crystal & symmetry & case & method & remark & result \\
\hline
Fe$_{2}$PdPt & C2/m & - & SevenNet-0 (machine-learned potential) & - & formation energy per atom -0.12 eV/atom \\
AlTa & Cmmm & - & PET-OMAD-S (machine-learned potential) & doubtful: it relaxed to a cell whose proportions differ from the given one's by over 8% & cell volume per atom 16.3 Å³ per atom \\
InSbSTe$_{2}$ & R3m & - & PBE+D3(BJ) & - & cell volume per atom 28.3 Å³ per atom \\
NiN$_{6}$H$_{12}$O$_{4}$ & C2/m & +2.4% uniaxial strain along [010] & rev-vdW-DF2 & - & magnetization M 0.09 μ_B/atom \\